Within WC, Si5C3Ge2 [I-4m2] (remark: doubtful: the k-mesh, or the interpolation on it, may be too coarse) is found to have a density of states within about 0.2 eV of the Fermi level of 0.161 states/eV per atom. Ru3Hf3As2P [P-6] ((11-20) in-plane biaxial strain of +3%, no out-of-plane cell relaxation) was studied in PET-MAD-S 1.6 (machine-learned potential), where its energy relative to the unstrained cell equals 35.02 meV/atom and its mean in-plane stress, positive in tension equals 11.30 GPa. Mo2S3Se [Pmm2] was studied in MACE-MPA-0+D3(BJ) (machine-learned potential), where its formation energy equals -0.92 eV/atom. Within PBEsol, rock-salt LuBi [Fm-3m] (remark: without LO-TO splitting) is found to have a highest zone-center phonon frequency of 120 cm-1. Within PBEsol, zincblende TaC is found to have a density of states within about 0.2 eV of the Fermi level of 0.356 states/eV per atom and a mean Fermi velocity of 7.016 10⁵ m/s. Within SevenNet-0+D3(BJ) (machine-learned potential), double perovskite NbScBa2O6 is found to have a volume of 14.2 Å³/atom. CaZnGeBi2 [P-6m2] was studied in rev-vdW-DF2, where its volume equals 30.5 Å³/atom. Within HSE06@PBE, Al2GaInN4 [Pm] ((010) in-plane biaxial strain of +2.4%, no out-of-plane cell relaxation) is found to have a calculated band gap of 2.47 eV.